Computed values

PET-OMat-S (machine-learned potential) run on TiGeSi [P4/mmm] finished: energy of formation = -0.30 eV per atom
r²SCAN+SOC run on PdAu2Cu9 [P-3m1] finished: energy of formation = -0.08 eV per atom
DFT (PBEsol) run on BeZnPb2P2As2 [P1] finished: energy of formation = 0.01 eV per atom
PET-MAD-S 1.6 (machine-learned potential) run on In4AlN5 [Imm2] finished: energy of formation = -0.38 eV per atom
DFT (PBEsol) run on LaMoN2 [P4/mmm] finished: energy of formation = -1.14 eV per atom
MACE-MPA-0 (machine-learned potential) run on ZrTiPt2Cu2In2 [P-4m2] finished: energy of formation = -0.52 eV per atom
SevenNet-0 (machine-learned potential) run on Sc2TiInO [P4/mmm] (remark: doubtful: it relaxed to a cell whose proportions differ from the given one's by over 8%) finished: energy of formation = -1.44 eV per atom
DFT (PBEsol) run on MgAg2SiS4 [P-42m] finished: energy of formation = -0.64 eV per atom